beta-Si3N4, C–Ti defect pair (C_Si–Ti_Si), total magnetization (μB): 0 for q = -2, 1 for q = -3, metastable minimum for q = -3
functional: HSE06 hybrid DFT
remark: the spin is unsure
total mass-weighted distortion ΔQ (-2/-3): 1.44 amu^½ Å
maximum atomic displacement between charge states -2 and -3: 0.18 angstrom

wurtzite AlN (P63mc), Ag on Al's site, net spin 2 μB at charge 0 and 1 μB at charge -1
functional: r2SCAN meta-GGA
total mass-weighted distortion ΔQ (0/-1): 1.07 amu^½ Å
maximum atomic displacement between charge states 0 and -1: 0.07 angstrom

substitutional In on an Hf site near the amorphous HfO2/amorphous InGaZnO4 interface, layer: amorphous HfO2, distance from interface 1: 5.7 Å, bonded atoms: 7 O
functional: HSE06 hybrid DFT
remark: one site in one model; a metastable level; involves a charge at which the stack's own anions bond to each other; not converged with the cell's size; this method missed its lab check; includes rebonding
mass-weighted distortion ΔQ (+1/0): 17.3 amu^½ Å

Si, Sb–Te defect pair (Sb_Si–Te_Si), total magnetization (μB): 0 for q = +1, 1 for q = 0
functional: r2SCAN meta-GGA
remark: it has rearranged away from the named sites; depends on the cell's size
total mass-weighted distortion ΔQ (+1/0): 0.76 amu^½ Å
maximum atomic displacement between charge states +1 and 0: 0.05 angstrom

4H-SiC (P63mc), Al on C's site, on the hexagonal site of C, net spin 2 μB at charge +1 and 1 μB at charge 0
functional: HISS
remark: the same atoms are lower as another defect; the spin is unsure
total mass-weighted distortion ΔQ (+1/0): 0.88 amu^½ Å
maximum atomic displacement between charge states +1 and 0: 0.07 angstrom

GaN, As–F defect pair (As_N–F_N), total magnetization (μB): 1 for q = +1, 0 for q = 0
functional: r2SCAN meta-GGA
remark: one charge is never the lowest (negative U)
total mass-weighted distortion ΔQ (+1/0): 3.08 amu^½ Å
maximum atomic displacement between charge states +1 and 0: 0.29 angstrom

β-Ga2O3, Au atom occupying a Ga lattice site (Au_Ga), Ga site surrounded by 6 O atoms averaging 2.00 Å away, m_tot(q = -1) = 1 μB, m_tot(q = -2) = 0 μB
functional: DD-r²SCAN
remark: it has rearranged away from the named sites
total mass-weighted distortion ΔQ (-1/-2): 14.50 amu^½ Å
maximum atomic displacement between charge states -1 and -2: 0.99 angstrom

alpha-Al2O3 (R-3c), Sn on Al's site, net spin 1 μB at charge 0 and 0 μB at charge -1
functional: HSE06 hybrid DFT
remark: one charge is never the lowest (negative U)
total mass-weighted distortion ΔQ (0/-1): 2.40 amu^½ Å
maximum atomic displacement between charge states 0 and -1: 0.18 angstrom

interstitial O near the interface of amorphous HfO2 on amorphous InGaZn4O7, 0.5 Å into the amorphous InGaZn4O7 from interface 1, bonded to 1 Ga + 1 In + 2 Zn at charge 0, bonded to 1 Ga + 1 In + 2 Zn at charge -2
functional: HSE06 hybrid DFT
remark: one site in one model; a metastable level; the glass itself may hold the carrier; includes a wider rearrangement of the stack; the defect moves or rebonds away from this site; this method missed its lab check; includes rebonding
mass-weighted distortion ΔQ (0/-1): 6.5 amu^½ Å

quartz (SiO2) (P3_221), C–F defect pair (C_O–F_O), total magnetization (μB): 1 for q = 0, 0 for q = -1
functional: HISS
total mass-weighted distortion ΔQ (0/-1): 1.61 amu^½ Å
maximum atomic displacement between charge states 0 and -1: 0.10 angstrom

baddeleyite (ZrO2), Ti atom occupying a Zr lattice site (Ti_Zr), total magnetization (μB): 2 for q = +2, 1 for q = +1
functional: HISS
remark: the same atoms are lower as another defect
total mass-weighted distortion ΔQ (+2/+1): 2.79 amu^½ Å
maximum atomic displacement between charge states +2 and +1: 0.17 angstrom

ZrHfO4 (Pc), oxygen divacancy (V_O–V_O), two O sites: 2 Hf + 1 Zr at d̄ = 2.11 Å, and 2 Hf + 2 Zr at d̄ = 2.19 Å, M = 0 μB (q = +2), 1 μB (q = +1)
functional: DD-r²SCAN
total mass-weighted distortion ΔQ (+2/+1): 3.72 amu^½ Å
maximum atomic displacement between charge states +2 and +1: 0.34 angstrom

hexagonal La2O3 (P-3m1), C atom occupying an O lattice site (C_O), total magnetization (μB): 2 for q = 0, 1 for q = -1
functional: r2SCAN meta-GGA
total mass-weighted distortion ΔQ (0/-1): 2.35 amu^½ Å
maximum atomic displacement between charge states 0 and -1: 0.07 angstrom

baddeleyite-type HfO2, S–vacancy defect pair (S_O–V_O), 3-fold Hf-coordinated O site (mean distance 2.08 Å) and 3-fold Hf-coordinated O site (mean distance 2.08 Å), total magnetic moment 1 μB for q = +3 and 0 μB for q = +2, metastable configuration for q = +3
functional: HSE06 hybrid DFT
remark: it has rearranged away from the named sites; one charge is never the lowest (negative U)
total mass-weighted distortion ΔQ (+3/+2): 3.26 amu^½ Å
maximum atomic displacement between charge states +3 and +2: 0.21 angstrom

cubic BN, B-on-N antisite (B_N), total magnetization (μB): 1 for q = +1, 2 for q = 0
functional: DD-r²SCAN
remark: the spin is unsure
total mass-weighted distortion ΔQ (+1/0): 0.97 amu^½ Å
maximum atomic displacement between charge states +1 and 0: 0.21 angstrom

vacant N site near the interface of SiO2 on both polar faces of GaN, 0.7 Å inside GaN from its N-polar (000-1) interface with SiO2 (interface 2), bonded to 3 Ga and 1 Si
functional: HSE06 hybrid DFT
remark: one site in one model; one charge is only metastable; the defect moves or rebonds away from this site; this method missed its lab check; includes rebonding
mass-weighted distortion ΔQ (+1/-1): 12.2 amu^½ Å

monoclinic ZnGaInO4 (P2/m), N–vacancy defect pair (N_O–V_Zn), cations ordered, before electron capture at the O site with 3 In + 1 Zn (2.12 Å mean bond length), after it at the O site with 2 Ga + 2 Zn (1.99 Å mean bond length), net moment 0 μB at charge +3 and 1 μB at charge +2
functional: r2SCAN meta-GGA
remark: it has rearranged away from the named sites; the same atoms are lower as another defect
total mass-weighted distortion ΔQ (+3/+2): 2.93 amu^½ Å
maximum atomic displacement between charge states +3 and +2: 0.19 angstrom

interstitial-type O defect near the boundary of non-crystalline HfO2 on non-crystalline SiO2, 6.0 Å inside a-HfO2 from interface 1, coordinated by 2 O (q = +2) or 3 Hf (q = -2)
functional: HSE06 hybrid DFT
remark: one site in one model; includes a wider rearrangement of the stack; the defect moves or rebonds away from this site; not converged with the cell's size; its depth differs with its charge; this method missed its lab check; includes rebonding
mass-weighted distortion ΔQ (0/-2): 24.4 amu^½ Å

orthorhombic Si2N2O (Cmc2_1), O-on-N antisite (O_N), total magnetization (μB): 0 for q = -1, 1 for q = -2, metastable minimum for q = -2
functional: r2SCAN meta-GGA
remark: one charge is never the lowest (negative U); one charge would lose its carrier to a band
total mass-weighted distortion ΔQ (-1/-2): 3.75 amu^½ Å
maximum atomic displacement between charge states -1 and -2: 0.43 angstrom